Sr3OS2 [P-3m1] by GGA-PBEsol → electron effective mass 0.43 m_e
Sc2CF2 [P-3m1] by r²SCAN → electron effective mass 0.65 m_e
LiAgO2 [C2/c] by HSEsol+SOC → electron effective mass 1.00 m_e
Sr2BiTaO6 [C2/m] by r²SCAN → electron effective mass 0.50 m_e
Ba2AuO2F [R-3m] by r²SCAN → electron effective mass 0.73 m_e
InNaTe2 [P-3m1] by GGA-PBEsol → electron effective mass 0.31 m_e
Al2AsInP2 [I-4m2] by MVS (remark: doubtful) → electron effective mass 0.33 m_e
Au2CdSnS3Se [Cm] by WC (remark: doubtful: the gap is so narrow that the bands may be inverted) → electron effective mass 0.24 m_e
Bi2ClInSe3Te [Cm] by GGA-PBEsol → electron effective mass 0.23 m_e
Al6As5P [P-4m2] by LDA → electron effective mass 0.31 m_e
NbO6ScSr2 [Fm-3m] by GGA-PBEsol → electron effective mass 0.57 m_e
ordered Cd0.75Zn0.25S0.25Te0.75 [Amm2] by TASK → electron effective mass 0.17 m_e
AgBa2ReO6 [Fm-3m] by r²SCAN (remark: doubtful: two programs disagree under PBEsol) → electron effective mass 3.80 m_e
BiCsLi2 [Pmmn] by HLE17 → electron effective mass 0.28 m_e
InN4Sc2Y [I-4m2] by optB88-vdW → electron effective mass 0.31 m_e
ordered Cd0.8Zn0.2S [I-4m2] by r²SCAN → electron effective mass 0.16 m_e